Computed values

With r2SCAN+rVV10, we obtain for KAcSnS4 in P21/m a formation energy of -1.5 eV per atom.
Calculations on Tl2PaOs3O12 in R-3m with r²SCAN yield a formation energy of -1.6 eV per atom.
With r²SCAN, we obtain for ZrMnCuSi2 in I-4m2 a formation energy of -0.5 eV per atom.
Calculations on Zr2Au4Zn3 in C2/m with r²SCAN yield a formation energy of -0.4 eV per atom.
Calculations on KCaAlF6 in Imma with r²SCAN yield a formation energy of -3.8 eV per atom.
Calculations on CsPu2F6 in C2/m with r²SCAN yield a formation energy of -3.6 eV per atom.
With r²SCAN, we obtain for La3ThN4 in Cmmm a formation energy of -1.6 eV per atom.
With r²SCAN, we obtain for NaLiZn3O4 in Cm a formation energy of -1.7 eV per atom.
With r2SCAN+rVV10, we obtain for MgAu4Bi5 in C2/m a formation energy of 0.0 eV per atom.
With r2SCAN+rVV10, we obtain for K4Sc3PaTe8 in R-3m a formation energy of -1.4 eV per atom.
With r²SCAN, we obtain for K3PuNb2O9 in P-3m1 a formation energy of -2.8 eV per atom.
With r2SCAN+rVV10, we obtain for Rb2(SH)I in P2_1/m a formation energy of -1.2 eV per atom.
With r²SCAN, we obtain for Pd4AgP in C2/c a formation energy of -0.3 eV per atom.
With r²SCAN, we obtain for Pd2AuBi2 in Immm a formation energy of -0.2 eV per atom.
With r2SCAN+rVV10, we obtain for AgSbTeSe in P4/mmm a formation energy of -0.1 eV per atom.
Calculations on V4CH3 in R-3m with r²SCAN yield a formation energy of -0.3 eV per atom.
Calculations on Sr3(AsO4)2 in P21/c with r²SCAN yield a formation energy of -2.4 eV per atom. When Sr3(AsO4)2 (R-3m) is measured, the formation enthalpy is -3317.1 kJ/mol (298 K).
With r2SCAN+U, we obtain for CsNaNpBr6 in P-31c a formation energy of -1.8 eV per atom.
Calculations on MgCdBr4 in R-3m with r2SCAN+rVV10 yield a formation energy of -1.4 eV per atom.
Calculations on TlCoCl3 in P63/mmc with r2SCAN+U yield a formation energy of -1.1 eV per atom.
Calculations on Au2Zn in I4/mmm with r²SCAN yield a formation energy of -0.2 eV per atom.
With r²SCAN, we obtain for Zr2Fe5B4 in Fmmm a formation energy of -0.3 eV per atom.
Calculations on Y2NiGa in P2_1/m with r²SCAN yield a formation energy of -0.5 eV per atom.
With r2SCAN+rVV10, we obtain for Rb2CeSm2Se6 in C2/m a formation energy of -2.0 eV per atom.
With r2SCAN+rVV10, we obtain for CuPdS6 in P-1 a formation energy of -0.1 eV per atom.
Calculations on SrAu6Ga2 in C2/m with r²SCAN yield a formation energy of -0.3 eV per atom.
With r2SCAN+rVV10, we obtain for C22H28Cl6O2Sn2 in P-1 a formation energy of -0.3 eV per atom.
Calculations on MgRh in C2/m with r²SCAN yield a formation energy of -0.4 eV per atom.
With r²SCAN, we obtain for Sr2Pt3Si in Pmm2 a formation energy of -0.9 eV per atom.
With r2SCAN+U, we obtain for CaFeP4O12 in C2/c a formation energy of -2.6 eV per atom.
Calculations on Ba3SrAu4 in Im-3m with r²SCAN yield a formation energy of -0.8 eV per atom.
With r²SCAN, we obtain for ZrAgZn2 in Cmcm a formation energy of -0.2 eV per atom.